Simulation summary

DFT-LDA gives an atomically thin sheet of As2O3 in P2_1 (1 layer) (remark: doubtful: it includes the strain energy of another functional's geometry) an energy of formation of -1.4 eV/atom.